Simulation summary

compound, functional, remark, energy of the substitutional H above the most stable state of H there [eV], energy of the interstitial H above the most stable state of H there [eV]
H diffusion in bulk fcc Al, GGA-PBEsol, the same calculation in r2SCAN missed its lab check, 0.42, 0.00